Calculated properties

At the DFT-HSE06 level, the rhombohedral YOF (01-12) surface (R-3m, #166) (top layer OF, then Y, from the bulk band edges) shows an ionization potential of 7.56 eV. At the DFT-r2SCAN level, the ordered Sr<sub>0.8</sub>Ca<sub>0.2</sub>O (110) surface (I4/m, #87) (top layer SrO, then SrO and CaO, from the bulk band edges) shows an ionization potential of 3.74 eV. At the r2SCAN+rVV10 level, the (110) surface of CuC2N3 (Cmcm) (ending in N over 2 C, from the bulk band edges) shows an ionization potential of 5.80 eV. According to DFT-r2SCAN, a (010)-oriented surface of Sr<sub>3</sub>O<sub>2</sub>(AsO<sub>4</sub>) (Cmc2<sub>1</sub>, #36) (top layer 2 O, then O, As and 2 Sr, from the bulk band edges) has an ionization potential of 5.90 eV. At the DFT-HSE06 level, the RbNiBr<sub>3</sub> (21-30) surface (P6<sub>3</sub>/mmc, #194) (top layer a half layer of Br, then Br (out of RbBr), Rb (out of RbBr), a half layer of Br, 2 Ni, 2 Br, RbBr, RbBr, 2 Br and 2 Ni, from the bulk band edges) shows an ionization potential of 7.08 eV. According to r2SCAN+rVV10, the HgZn<sub>2</sub>Te<sub>3</sub> (101) surface (Cc, #9) (top layer Te, then HgZn<sub>2</sub>Te, from the bulk band edges) has an ionization potential of 5.24 eV. At the DFT-HSE06 level, the RuSbS (001) surface (P2<sub>1</sub>/c, #14) (top layer Sb, then S, from the bulk band edges) shows an ionization potential of 5.12 eV. According to DFT-HSE06, the (001) surface of CsAuTe (Pmma) (ending in CsTe over 2 Au, from the bulk band edges) has an ionization potential of 3.98 eV. According to DFT-HSE06, the (001) surface of Ge3Si (P-4m2) (ending in Ge over Ge and Si, from the bulk band edges) has an ionization potential of 4.80 eV. At the DFT-r2SCAN level, the MnPt<sub>3</sub>O<sub>6</sub> (100) surface (Cmmm, #65) (top layer a half layer of Pt, then 2 O, from the bulk band edges) shows an ionization potential of 5.68 eV. According to DFT-HSE06, the chalcopyrite CuBSe<sub>2</sub> (101) surface (top layer Cu, then Se, from the bulk band edges) has an ionization potential of 5.15 eV. According to DFT-r2SCAN, the Al<sub>7</sub>BN<sub>8</sub> (021) surface (Cm, #8) (top layer N, then Al<sub>4</sub>N<sub>3</sub>, from the bulk band edges) has an ionization potential of 5.20 eV. At the r2SCAN+rVV10 level, the C<sub>10</sub>H<sub>8</sub>Br<sub>4</sub>CdN<sub>2</sub> (11-2) surface (P2<sub>1</sub>/c, #14) (top layer Br (out of HBr<sub>2</sub>), then C<sub>3</sub>H<sub>3</sub>Br (out of C<sub>5</sub>H<sub>4</sub>Br), C<sub>2</sub>NH<sub>2</sub> (out of C<sub>3</sub>NH<sub>2</sub>), CdC<sub>3</sub>H<sub>2</sub>Br (out of CdC<sub>4</sub>H<sub>2</sub>Br<sub>2</sub>), C<sub>2</sub>NH (out of C<sub>3</sub>NH<sub>2</sub>), C<sub>5</sub>H<sub>3</sub>Br (out of C<sub>5</sub>H<sub>4</sub>Br) and N, from the bulk band edges) shows an ionization potential of 6.54 eV. According to DFT-HSE06, the (11-20) surface of La2ZnSnO6 (R-3) (ending in 2 O over O, from the bulk band edges) has an ionization potential of 6.85 eV. At the DFT-HSE06 level, the (112) surface of Ag2MgSnSe4 (I-4) (ending in 3 Se (out of 4 Se) over Ag2MgSn, from the bulk band edges) shows an ionization potential of 6.51 eV. According to DFT-r2SCAN, the Hf<sub>3</sub>GeO<sub>8</sub> (100) surface (P-43m, #215) (top layer 2 O, then 2 Hf, from the bulk band edges) has an ionization potential of 8.12 eV. According to DFT-r2SCAN, the alpha′H-Ca<sub>2</sub>SiO<sub>4</sub> (010) surface (Pnma, #62) (top layer a half layer of Ca, then O, from the bulk band edges) has an ionization potential of 5.24 eV. At the DFT-HSE06 level, the (11-20) surface of MoO3 (R3c) (ending in 2 O over O, from the bulk band edges) shows an ionization potential of 9.70 eV. As measured, MoO3 (Pnma) has an ionisation energy of 9.5 eV. At the DFT-HSE06 level, the Ba<sub>4</sub>AgAuO<sub>6</sub> (110) surface (Cmcm, #63) (top layer Ag, then O and 2 Ba, from the bulk band edges) shows an ionization potential of 3.93 eV. According to DFT-r2SCAN, the (010) surface of BaCaGaF7 (P2/c) (ending in half a plane of F over 2 F, from the bulk band edges) has an ionization potential of 9.10 eV. According to DFT-r2SCAN, the (100) surface of NdBO3 (Pnma) (ending in BO3 over Nd, from the bulk band edges) (remark: 4f levels left out) has an ionization potential of 6.36 eV. At the DFT-r2SCAN level, the Ba<sub>2</sub>IrO<sub>5</sub> (100) surface (Pnma, #62) (top layer Ba (out of BaIr), then 2 O, O, Ir (out of BaIr) and BaO, from the bulk band edges) shows an ionization potential of 4.55 eV. At the DFT-HSE06 level, the NaLiCO<sub>3</sub> (011) surface (P1, #1) (top layer Li, then Li and O, from the bulk band edges) shows an ionization potential of 6.28 eV. According to DFT-HSE06, a (0001) slab of trigonal RbK2TbV2O8 (P-3m1) (terminated by a half-occupied layer of Rb, with O beneath, from the bulk band edges) (remark: 4f levels left out) has an ionization potential of 6.99 eV.